Computed values

A boron–vacancy defect pair (BC–VSi) in 4H-SiC (P6<sub>3</sub>mc, hexagonal) (Si_h–C_k site pair, total magnetization 0 μ_B (q = +3) and 1 μ_B (q = +2)) was studied in HISS (remark: it has rearranged away from the named sites; the spin is unsure; may be a broken-symmetry spin state; one charge is never the lowest (negative U); such values missed their lab check), where its emission FWHM at 0 K for electron capture in charge state +3 equals 0.33 eV and its emission linewidth at 0 K for hole capture by the +2 charge state equals 0.43 eV.

Within r2SCAN on HSE06 geometries, a magnesium–zinc defect pair (MgAl–ZnAl) in 2H-AlN (charge +1, spin 3/2, about C1 symmetry, nucleus: Zn with 4 N at 1.92 to 2.07 Å, part of the defect, 4.92 Å from the atom with the most spin) (remark: the ground state is unsure; the isotropic part lacks core polarization) is found to have a ⁶⁷Zn Fermi contact parameter a of -34.1 MHz and an axial hyperfine parameter b(⁶⁷Zn) (where A∥ = a + 2b) of -1.63 MHz.

An O atom (bonded to 3 Ga at 1.84 to 1.93 Å) (the lower in coupling of 2 such) in amorphous-phase Ga<sub>2</sub>O<sub>3</sub> (no defects, quench #7) was studied in DFT (r2SCAN) (remark: such values missed their lab check; a learned potential made the glass), where its ¹⁷O quadrupole coupling constant (C_Q) equals 5.35 MHz and its electric field gradient asymmetry parameter equals 0.49.

Within harmonic transition-state theory on r2SCAN+rVV10//rev-vdW-DF2, the reaction SiCl3CH3* → CH3* + SiCl3* on Si/Ti-terminated C54-TiSi2(131) (axes a < b < c) (remark: the same calculation in rev-vdW-DF2 missed its lab check on barriers; the path may rise further; only an estimate, as no saddle converged; further bonds break past the saddle) is found to have a log10 of the forward rate coefficient in s⁻¹ at 200 °C of 4.6, a log10 of the forward rate coefficient in s⁻¹ at 300 °C of 5.8, a log10 of the forward rate coefficient in s⁻¹ at 400 °C of 6.7, a log10 of the reverse rate constant in s⁻¹ at 300 °C, per site at unit coverages of -1.8 and a log10 of the reactive sticking coefficient at 300 °C of -2.1.

Within r2SCAN+rVV10, the band of the antisymmetric C-H stretch of CH3 bonded to Al and Ir (the higher in wavenumber of 2 such; one mode per cell) at the reacting site before the step Cl* + AlMe2* → AlMe2Cl (earlier: AlMe2Cl monomer dissociates at its bond to Cl) on clean Ir(111) (computational cell 1.0 nm² in area) (remark: not checked against measurements) is found to have an infrared intensity per cell for polarization perpendicular to the surface of 0.0 km/mol.

Within PBE0-D3(BJ)/SMD//B3LYP-D4, the aqueous oxidation of the Si-Si bond of SiH-Si under the dimer of a nine-atom cage cut from Si(100) and capped with H (a cluster model of silicon) by peracetic acid (3 further explicit waters, etchant at 1 mol/L, multistep oxidation) (remark: this method missed its lab check; no saddle was found, so a constrained structure stands in for it) is found to have a free energy of the Si–O bond-forming transition state TS1 relative to the isolated reactants at 25 °C of 84.5 kJ mol⁻¹.

wurtzite Al<sub>0.67</sub>Sc<sub>0.33</sub>N(0001) grown on Pt(111) and capped with Au(111), under short-circuit conditions (8 cation planes thick, ordered alloy with zigzag chains of the rarer cation, fcc Pt and fcc Au strained to fit the film, abrupt single-domain model, at the bottom electrode) was studied in PBEsol on r2SCAN+rVV10 geometries (remark: the same calculation in r2SCAN+rVV10 missed its lab check; includes any change in the interface's bonding), where its change in the interfacial barrier E<sub>C</sub> − E<sub>F</sub> on ferroelectric switching (P away from minus toward the electrode) equals -0.33 eV.

An O atom (bonded to 3 In; 2.18 Å from the defect) at interstitial H (charge +1; as a hydroxyl; nearest metals Ga at 2.4 Å, In at 2.6 Å, Ga at 2.6 Å, In at 2.9 Å and In at 2.9 Å) in amorphous In-Ga-Zn oxide (In:Ga:Zn = 3:1:1) was studied in HSE06 on r2SCAN geometries (remark: such values missed their lab check; a learned potential made the glass), where its ¹⁷O quadrupole coupling constant (C_Q) equals 3.88 MHz.

CN adsorbed on the (100) facet of NiAl with Al as the terminating layer was studied in rev-vdW-DF2 (remark: this method missed its lab check), where its formation energy taking CH<sub>4</sub>(g), NH<sub>3</sub>(g) and H<sub>2</sub>(g) as reference states equals 1.48 eV.

Within PBEsol + Landauer transport, F at the Σ27 (115)[1-10] symmetric tilt grain boundary in fcc Cu (substituting for Cu, 1.0 solute atoms per nm²) (remark: the same calculation in r2SCAN missed its lab check on pure metals' clean boundaries; may depend on the cell's size; may not be converged; the boundary changed form in its last relaxation) is found to have a ΔRA relative to the clean boundary of 0.084 fΩ m², a RA of 0.206 fΩ m², a mean electron reflectance of 18.9 % and a Landauer–Büttiker conductance per unit area of 0.9186 ×10¹⁵ S/m².

Within HSE06 (partly with r2SCAN force constants) + T-matrix, zinc substituting for tin (ZnSn) in rutile SnO<sub>2</sub> (P4<sub>2</sub>/mnm, tetragonal) (in the q = -2 charge state) (remark: not checked against measurements; the defect's scattering is probably a little low; a charged defect's resonance can depend on the cell's size; the change in the bonds probably reaches beyond the atoms calculated) is found to have a lowest resonant phonon-scattering frequency, sharp or broad, from the scattering phase shifts of 4.7 THz.

A periodically ordered alloy containing 1 W_Mo per 16 Mo lattice sites in Mo (Im-3m, cubic) (charge-neutral Mo<sub>15</sub>W cell with Pm-3m symmetry, uniaxial tensile loading along [100], all other stress components relaxed to zero) was studied in RPBE, where its tensile stress (true) at 12.5% extension equals 27.3 GPa, its tensile stress (true) at 13.8% extension equals 26.9 GPa and its tensile stress (true) at 15% extension equals 25.9 GPa.

B_ad on the (100) face of Rh (B at its most stable site, 1.7 atoms/nm²) was studied in BEEF-vdW on rescaled rev-vdW-DF2 geometries (remark: the same calculation in rev-vdW-DF2 missed its lab check on pure metals), where its boron adsorption energy ΔE<sub>ads</sub> referenced to BH<sub>3</sub>(g) − 3/2 H<sub>2</sub>(g) (negative values are exothermic) equals -2.04 eV.

Ti on Ni's site in amorphous Ni50Ta50 (mean over sites) was studied in DFT (r2SCAN) (remark: not checked against measurements; a learned potential made the glass; some hops end in hardly any well; only 1 site gave a value; sites were chosen for an easy hop of the host's atom), where its migration energy for exchange with a neighbouring Ni vacancy equals 2.76 eV.

An O atom (bonded to 4 Zr at 2.07 to 2.78 Å; 3.1 Å from the defect's centre; 5.9 Å into the amorphous ZrO2 from the other interface) at an O vacancy (charge +2; 5.7 Å into the amorphous ZrO2 from the interface) in a stack of bilayer of a-ZrO<sub>2</sub> on top of a-Al<sub>2</sub>O<sub>3</sub> was studied in hybrid DFT (HSE06) (remark: one small model of the interface; includes a wider rearrangement of the stack), where its q<sub>IAO</sub>(O) in the ground state equals -0.82 e.

Within TASK on r2SCAN geometries, ZnO (P63mc) with Lu on 1.39% of the Zn sites (5.9×10²⁰ cm⁻³) (periodic array of neutral dopants, at the undoped r2SCAN lattice, no spin-orbit coupling) (remark: not checked against measurements) is found to have an E<sub>F</sub> − E<sub>CBM</sub> of 0.783 eV.

Within harmonic transition-state theory on RPBE//rev-vdW-DF2, AlH<sub>2</sub>(CH<sub>3</sub>)* → AlH<sub>2</sub>* + CH<sub>3</sub>* on the Al/Cu-terminated η2-CuAl(001) surface, indexed with b < c < a is found to have a log10 of the forward rate coefficient in s⁻¹ at 200 °C of 2.0, a log10 of the forward rate coefficient in s⁻¹ at 300 °C of 3.8, a log10 of the forward rate coefficient in s⁻¹ at 400 °C of 5.0, a log10 of the reverse rate constant in s⁻¹ at 300 °C, per site at unit coverages of 6.0 and a log10 of the reactive sticking coefficient at 300 °C of -0.1.

gaseous CF2ClBr (name: bromochlorodifluoromethane) was studied in binary-encounter-Bethe (BEB) theory on G0W0 levels//ωB97X-D3(BJ) (remark: not checked against measurements), where its total electron ionization cross section at 12 eV equals 0.0896 Å², its total electron ionization cross section at 15 eV equals 1.11 Å², its total electron ionization cross section at 20 eV equals 3.21 Å², its total electron ionization cross section at 30 eV equals 6.60 Å², its total electron ionization cross section at 50 eV equals 9.72 Å² and its total electron ionization cross section at 70 eV equals 10.6 Å².

Within DD-RSH-CAM, platinum substituting for gallium (PtGa) in ordered Ga<sub>0.25</sub>Al<sub>0.75</sub>P (P-43m, cubic) (chemically ordered alloy) is found to have a distance between Pt and its nearest neighbor P in the -1 charge state of 2.35 Å, a magnitude of the Pt displacement from its lattice site for defect charge -1 of 0.17 Å, a distance between Pt and its nearest neighbor P in the -2 charge state of 2.35 Å and a magnitude of the Pt displacement from its lattice site for defect charge -2 of 0.01 Å.

Within CCSD(T)//ωB97X-D3(BJ), the gas-phase dissociative electron attachment e⁻ + Mo(allyl)(CO)2 → Mo(CO)2⁻ + allyl (remark: not checked against measurements; some of this molecule's thresholds have a large triples correction; a ground state's spin is unsure) is found to have a thermochemical threshold at 0 K of 1.62 eV.

Within DFT (r2SCAN), interstitial F at the (11-21) twin boundary in WC-type TaN (one solute atom per 0.66 nm²) (remark: not checked against measurements) is found to have a ground-state-site segregation energy from an interstitial site in bulk TaN (negative if energetically favourable) of -1.11 eV.

the first-order saddle point on the gas-phase protolysis pathway from Hf(CH<sub>3</sub>O)<sub>4</sub> + CH<sub>3</sub>CH<sub>2</sub>OH to Hf(CH<sub>3</sub>CH<sub>2</sub>O)(CH<sub>3</sub>O)<sub>3</sub> + CH<sub>3</sub>OH (singlet reaction channel) was studied in ωB97X-D3(BJ), where its length of the breaking Hf–O bond equals 2.18 Å, its Mayer bond order (MBO) of the Hf–O bond being broken equals 0.53, its length of the breaking H–O bond equals 1.20 Å, its Mayer bond order (MBO) of the H–O bond being broken equals 0.49, its incipient Hf–O bond distance equals 2.19 Å and its MBO of the forming Hf–O bond equals 0.52.

Within HISS, the V_O + 2H defect close to the Al<sub>2</sub>O<sub>3</sub>/Ge(001) interface (interface 1 (upper Ge(001) against Al<sub>2</sub>O<sub>3</sub>) + 0.4 Å into a-Al<sub>2</sub>O<sub>3</sub>) (remark: one site in one model; the passivant doesn't stay bonded at the defect; includes a wider rearrangement of the stack; its rebonding leaves an atom further out short of a bond; the same calculation in HSE06 missed its lab check) is found to have a (+2/0) charge transition level above the Ge VBM of 0.31 eV.

Within DFT (PBEsol), vacancy-compensated La-doped Pca2₁ ZrO<sub>2</sub>, La on 6.25% of cation sites and vacancies on 1.56% of O sites ((111) thin film, in-plane biaxial strain -2%, one Zr<sub>30</sub>La<sub>2</sub>O<sub>63</sub> quasirandom supercell, homogeneous ferroelectric switching along the polar/spacer layer-exchange path) (remark: not checked against measurements) is found to have an energy barrier for polarization reversal of 31.9 meV per formula unit, an energy offset of the reversed-polarization state from the starting state, without dopant migration of 29.0 meV per formula unit and a P<sub>sp</sub> (half the switching charge along c) of 45.0 μC/cm².